Computed values

NaCl, at 6 gigapascals
functional: PBE+D3(BJ)
calculated minimum vertical band gap: 6.020 eV
observed: NaCl (NaCl structure, Fm-3m) at ambient pressure: band gap 8.5 eV (approximate value)

MgPdBi [F-43m]
functional: PET-OMAD-S (machine-learned potential)
compression modulus: 75 GPa

Ga2AlN3 [I-4m2, tetragonal], cell parameters taken from In2AlN3
functional: DFT-PBEsol
harmonic mean of the directional hole effective masses: 0.274 m_e

cubic ZnS
functional: DFT (LDA)
compression modulus: 88 GPa
observed: bulk modulus 75.2 GPa (sphalerite, isotropic polycrystal average)